First-principles data

cubic calcium hydride (space group Fm3̄m) by DFT (LDA) -> ΔE (vs. Pnma phase) 57.64 meV per atom